Computed values

| Crystal | Space group | Theory | Remark | Heat of formation [eV atom⁻¹] |
|---|---|---|---|---|
| CaLaPd6Au4 | Immm | DFT-PBEsol | - | -0.52 |
| Au3AgZn2 | P4/mmm | DFT-PBEsol | - | -0.18 |
| LuNiGa | P-6m2, #187 | DFT-PBEsol | - | -0.60 |
| SnPtGe | F-43m, #216 | DFT (LDA) | - | -0.38 |
| ordered Ba₀.₅Ca₀.₅Zn₀.₅Mg₀.₅ | F-43m, #216 | vdW-DF-cx | - | -0.10 |
| Lu₂NiZnSi₂ | Pmm2, #25 | BLYP | doubtful: it includes the strain energy of another functional's geometry | -0.55 |
| LiGePSe | R3m, #160 | DFT-PBEsol | - | -0.43 |
| SrPbWO₆ | P312, #149 | DFT-r2SCAN | - | -2.11 |
| ordered BaZn₀.₅Cd₁.₅Ge₂ | C222, #21 | PET-MAD-S 1.6 (machine-learned potential) | - | -0.42 |
| NbCdI4 | C2/m | DFT (LDA) | - | -0.81 |
| SrThBr₆ | R-3, #148 | DFT-r2SCAN | - | -2.26 |
| PtCu | P4mm, #99 | OFR2 | - | -0.10 |